Simulation summary

| compound | system | method | remark | calculated doped-supercell band gap (filled to empty bands, sampled k-points) [eV] |
|---|---|---|---|---|
| 2H-MoS2 (P63/mmc) with a substitutional Cl_S density of 5.8×10²⁰ cm⁻³ (1.56% of the S sublattice) | bulk layered host, neutral dopants in periodic supercell geometry, lattice held at undoped r2SCAN+rVV10 values, site sym. m, w/o SOC | r2SCAN on r2SCAN+rVV10 geometries | not checked against measurements; another form is close in energy, and other methods may prefer it; other states lie between the host-like edges | 0.292 |
| GaN (space group P63mc) doped with 2.7×10²¹ cm⁻³ Cl (6.25% of the N sublattice) | neutral dopants arranged periodically, fixed undoped r2SCAN cell, without spin-orbit interaction | LAK on r2SCAN geometries | not checked against measurements; the structure may be peculiar to so small a cell | 0.454 |
| InGaZnO4 (space group R3m) doped with 3.1×10²¹ cm⁻³ Pb on 25% of the In sites | gallium and zinc occupying different crystal layers, neutral dopant superlattice, r2SCAN cell parameters of the undoped host, SOC excluded | HSE06 on r2SCAN geometries | not checked against measurements; a negative gap means that bands overlap; its carriers are neither clearly free nor bound | -0.309 |